Calculated properties

Task: estimate the harmonic transition-state theory on RPBE//rev-vdW-DF2 result for MoI(ads) → Mo(ads) + I(ads) on O-covered Mo(110) (8.0 O atoms/nm²) (cell cross-section 1.12 nm^2) (remark: the layer rearranges into a higher form than its reference, and a lower one may exist; the barrier may be too high, as the path starts above the reactants' lowest state).
Answer: log10 k_f(200 °C) in s⁻¹ 1.8, log10 k_f(300 °C) in s⁻¹ 3.7, log10 k_f(400 °C) in s⁻¹ 5.0 and 300 °C reverse rate constant per site at unit coverages, log10(k/s⁻¹) 8.5

Q: What does harmonic transition-state theory on rev-vdW-DF2 give for the reaction Ru(acac)2(CO)2* → Ru(acac)(CO)2* + acac* on Ru(0001) precovered with 1.9 acac per nm² (1.59 nm² cell, acac: acetylacetonate) (remark: this method missed its lab check on clean surfaces' barriers; a lower path may have been missed; DFT didn't follow the whole path; may be too fast, as any rise to the separated fragments isn't counted)?
A: The log10 k_f(200 °C) in s⁻¹ is 4.4, the log10 k_f(300 °C) in s⁻¹ is 6.1 and the log10 k_f(400 °C) in s⁻¹ is 7.3.